Computed values

Within rev-vdW-DF2, the reaction SiH2I2* → SiHI2* + H* on Ni-terminated δ-Ni2Si(100) (axes b < a < c) precovered with 2.9 CH2CHCH2 per nm² (1.05 nm² cell) (remark: the layer rearranges into a higher form than its reference, and a lower one may exist) is found to have a Si–H distance in the transition state, breaking bond of 2.44 Å, a magnitude of the TS imaginary frequency with the slab atoms held fixed of 281 1/cm, a net charge on the adsorbate at the saddle point (Bader partitioning) of -0.16 e and a ZPE correction to Ea,fwd of -0.03 eV.